the reaction cyclo[CCH(O)CH2CH2CCHCH2CH2]* + O* → cyclo[CCH(O)CH2CH2CCHCHCH2]* + OH* on Rh(100) by r²SCAN+rVV10//rev-vdW-DF2 (remark: the same calculation in rev-vdW-DF2 missed its lab check; a lower path, on which other bonds change too, may exist) -> activation barrier from the separately adsorbed reactants 1.55 eV